Mo4AlCrN6 (space group R3, #146) | GGA-PBE (remark: doubtful: it includes the strain energy of another functional's geometry) | formation energy from the elements: -0.4 eV per atom
ordered Ta0.5Nb0.5Ru (space group P4/mmm, #123), (110) slab, film thickness 8.7 Å | GGA-PBE | E_vac − E_F: 4.6 eV
HfTa2C3 (space group P-3m1, #164), V_C^{0} (next to 6 Ta), cell size N_atoms = 24 | GGA-PBEsol | density of electronic states g(E) within roughly 0.4 eV on either side of the Fermi level: 0.288 states/eV per atom
Zr3CN (space group R3c, #161) | r²SCAN | unit-cell parameter a: 5.701 Å | c-axis lattice parameter: 15.96 Å
MgGeO3 (space group C2/m), (100) surface, 6.2 Å film | r²SCAN | VBM depth below vacuum: 8.3 eV
ScAgSn (space group P31m), neutral Sc-on-Sn antisite (next to 6 Ag and 3 Sc), 27-atom cell, from the pure elements | GGA-PBEsol | defect formation enthalpy ΔH_f: 2.1 eV
CsRbCd2F6 (space group Fm-3m, #225) | PET-MAD-S 1.6 (machine-learned potential) | bulk modulus: 63 GPa
Si3C (space group P-4m2) | WC | density of electronic states g(E) within roughly 0.4 eV on either side of the Fermi level: 0.125 states/eV per atom
ordered Si0.5Ge0.5O2 (space group P63, #173) | GGA-PBE | cell volume per atom: 17 A^3/atom
KNa2SbS4 (space group I-42m), (001) surface, 11.7 Å film | r²SCAN | VBM depth below vacuum: 6.4 eV
Ta3CrSe8, sheet | r²SCAN | E_vac − E_F: 4.8 eV
AlCl3 (space group C2/m, #12), nanosheet, layer count 1 | DFT-LDA | cleavage energy: 0.2 J m⁻²
Si6C3SnGe2 (space group Cm, #8) | r²SCAN | density of electronic states g(E) within roughly 0.4 eV on either side of the Fermi level: 0.059 states/eV per atom | ω_max(Γ) of the simulation cell: 731.3 cm-1 | alloy formation enthalpy from the R3m parent compounds Si2CSn and Si2CGe: -3.764 meV per atom
Ag (space group Fm-3m, #225) | r²SCAN | density of electronic states g(E) within roughly 0.4 eV on either side of the Fermi level: 0.278 states/eV per atom
CoNiI4 (space group C2/m), sheet, 1 layer | rev-vdW-DF2 | magnetic moment per atom: 0.5 μ_B/atom
Nb2VCN2 (space group I4/mmm, #139), (110) slab, film thickness 4.3 Å | GGA-PBEsol | density of electronic states g(E) within roughly 0.2 eV on either side of the Fermi level: 0.637 states/eV per atom
CsTlClI (space group P4mm, #99), (110) slab, film thickness 3.5 Å | HSE06@PBE | VBM depth below vacuum: 5.5 eV
TaNbC (space group P3m1, #156), Ta_i^{0}, cell size N_atoms = 27 | r²SCAN | density of electronic states g(E) within roughly 0.4 eV on either side of the Fermi level: 0.372 states/eV per atom
beta-Na3SbS4, (001) slab, film thickness 14.2 Å | r²SCAN | avg. NN distance r_NN: 2.558 Å | film thickness (nucleus to nucleus): 13.51 Å | minimum interatomic distance: 2.335 Å
TiRuO4 (space group Cmmm, #65), In_Ti, 1 out of 4 | DFT-LDA | density of electronic states g(E) within roughly 0.4 eV on either side of the Fermi level: 0.612 states/eV per atom | total spin moment m_s of the cell: 0.001 μ_B | highest spin magnetic moment among all atomic sites: 0.000 μ_B
BiSi31 (space group P1, #1) | r²SCAN | unit-cell parameter a: 9.097 Å | b lattice parameter: 9.113 Å | c-axis lattice parameter: 10.09 Å
ordered Sn0.5Si0.5O2 (space group P-421m, #113), Sn_Si^{0}, 24-atom supercell, referenced to the pure elements | r²SCAN (remark: doubtful) | defect formation enthalpy ΔH_f: 3.6 eV
Ag4In3Sn (space group Pmm2, #25) | RPBE | density of electronic states g(E) within roughly 0.4 eV on either side of the Fermi level: 0.339 states/eV per atom
ZnSiAsSb (space group R3m, #160) | GGA-PBEsol | unit-cell parameter a: 4.099 Å | c-axis lattice parameter: 20.04 Å | mass density: 4.956 g/cm^3 | avg. NN distance r_NN: 2.423 Å | minimum interatomic distance: 2.324 Å
B2 SiCo, (110) slab, film thickness 17.7 Å | GGA-PBEsol | magnetic moment per atom: 0.2 μ_B/atom
Ga2BAl3N6 (space group P31m, #157) | PET-MAD-S 1.6 (machine-learned potential) | longitudinal sound speed in the polycrystalline material: 9.391 km s⁻¹ | shear sound speed (polycrystalline): 5.585 km s⁻¹ | elastic Debye temperature θ_D: 859.4 K
BiSbTe3 (space group C2/m), sheet, 2 layers | HSE03 | EA: 4.3 eV
ordered Hf0.5Zr0.5N (space group P4/mmm, #123), (110) slab, film thickness 9.1 Å | GGA-PBE | surface energy: 1.5 J m⁻²
tetragonal Fe2B (space group I4/mcm), (101) surface, 8.0 Å film | r2SCAN+rVV10 (remark: doubtful: it includes the strain energy of another functional's geometry) | surface energy: 3.0 J m⁻²
ordered GaAs0.5Sb0.5 (space group P3m1, #156), Te_Sb, 1 out of 9 | GGA-PBEsol (remark: doubtful) | substitutional energy: 0.0 eV
ordered AlP0.4As0.6 (space group I-4m2, #119), (100) slab, film thickness 4.0 Å | GGA-PBEsol | surface energy: 0.7 J m⁻²
MnS2 (space group Pa-3), (001) surface, 10.9 Å film | GGA-PBE | magnetic moment per atom: 0.6 μ_B/atom